Simulation summary

With DFT-PBEsol, we obtain for ordered Sn0.125Si0.875C (Pm) (+2.25% shear strain between [010] and [001]) a hole conductivity effective mass (directional harmonic mean) of 0.655 m₀.
Calculations on Ge2Si3 (Cm) with GFN1-xTB (tight binding) yield a hole conductivity effective mass (directional harmonic mean) of 0.212 m₀.